Q: What does DFT-r2SCAN give for Ag in dilute solid solution in β-tantalum in P4_2/mnm?
A: The enthalpy of solution of Ag substituting for Ta is 0.80 eV, the solution energy of Ag on the Ta site at saturation is 0.80 eV and the misfit volume of substitutional silver on the tantalum sublattice is -2.9 Å^3.